{"compound": "LaCrO3(001) covered by CdZnTe2(100) [zincblende (110)]", "method": "r²SCAN+rVV10", "work of separation [J/m²]": 0.78, "shortest distance across [Å]": 1.95, "interface dipole [eV]": 0.64}
{"compound": "Hf2Ni–Si(111) interface", "method": "r²SCAN with HSE06 band edges", "remark": "this method failed its lab check", "electron barrier [eV]": 0.39, "hole barrier [eV]": 0.72}
{"compound": "AlGaAs2(001) [zincblende (100)]/CuBr(100), fit 2", "method": "r²SCAN+rVV10 with HSE06 band edges", "remark": "not checked against measurements", "valence offset (film less substrate) [eV]": 0.04, "conduction offset (film less substrate) [eV]": -0.40}
{"compound": "PdH–c-BN(001) interface", "method": "r²SCAN with HSE06 band edges", "remark": "this method failed its lab check", "electron barrier [eV]": 2.94, "hole barrier [eV]": 2.84}
{"compound": "Y2Au–diamond(110) interface", "method": "r²SCAN", "interface energy [J/m²]": 3.57}
{"compound": "Re–β-Ga2O3(001) interface", "method": "r²SCAN with HSE06 band edges", "remark": "this method failed its lab check", "electron barrier [eV]": 0.62, "hole barrier [eV]": 3.57}
{"compound": "I4/m Hf5Te4(110) on Cmcm Sr2Ta2O7(010)", "method": "r²SCAN+rVV10 with HSE06 band edges", "remark": "this method failed a lab check: a barrier's change between two metals on one substrate", "electron barrier [eV]": -0.01, "hole barrier [eV]": 4.36}
{"compound": "ScSe–GaN(0001) interface", "method": "r²SCAN", "interface energy [J/m²]": -0.22}